First-principles data

Within SevenNet-l3i5+D3(BJ) (machine-learned potential), substitutional As on the S site (next to 2 Hf and 1 Sn) in monoclinic HfSnS4 (C2/m, #12) (substituted fraction x = 1/24) is found to have a substitution energy E_sub of 2.1 eV.
Within DFT-PBEsol, Rh substituting for Ge (site 2 of 2) in GeS2 (Fdd2) (1 in 12) is found to have a substitution energy E_sub of 1.5 eV.
Within DFT-r2SCAN, substitutional Ta on the Ti site in tetragonal Ti2ZnSn (I4/mmm, #139) (substituted fraction x = 1/18) is found to have a substitution energy E_sub of 0.7 eV.
Substitutional As on the Ge site in orthorhombic Ti5Ge2Bi (Fmmm, #69) (substituted fraction x = 1/8) was studied in DFT-HSE06, where its substitution energy E_sub equals -0.9 eV.